[CCSD(T) with measured sublimation enthalpies and rev-vdW-DF2's formation energy of the solid] the reaction 5 Al(C2H5)3(g) + 4 Ti(CH3)Cl3(g) → TiAl(s) + 4 Al(C2H5)2(CH3)(g) + 3 TiCl4(g) + 7/2 C2H4(g) + 7/2 C2H6(g): ΔrH(298 K) = -0.47 eV
[r2SCAN + dilute-defect thermodynamics] Al8Mo3 (C2/m), Al vacancy, site of multiplicity 4 and symmetry m, lowest such form found, cell with β = 101° (remark: this method missed its lab check on diffusion in compounds; uses lower magnetic states in which it wasn't relaxed): E_f^eff (300 °C, stoichiometric) = 2.13 eV, apparent defect formation energy at 300 °C, 0.2 at.% excess Al = 2.71 eV, apparent defect formation energy at 300 °C, 0.2 at.% excess Mo = 1.61 eV
[r²SCAN] non-crystalline In–Ga–Zn oxide with [In]:[Ga]:[Zn] = 1:1:2, Zn atom (bonded to 4 O at 1.89 to 2.10 Å), pristine structure from quench run 6 (remark: such values missed their lab check; a learned potential made the glass): ⁶⁷Zn NQCC (C_Q) = 26.0 MHz, electric-field-gradient (EFG) asymmetry η = 0.60
[r2SCAN on r2SCAN+rVV10 geometries] a-Si:H supercell of composition H12Si108 (hydrogen atomic fraction 10%), reaction Si-H + H2O → Si-OH + H2 of one molecule with one Si-H bond, at one 1.49 Å bond picked as typical, with the attacked Si bonded to H at 1.49, H at 1.49, Si at 2.34 and Si at 2.36 Å, and the leaving H to 1 Si (remark: the same calculation in r2SCAN+rVV10 missed its lab check on reaction energies; a learned potential made the glass; some cells of the glass have a lower form): E_products − E_reactants (free molecule and empty glass as reactants, byproduct removed to the gas phase) = -0.51 eV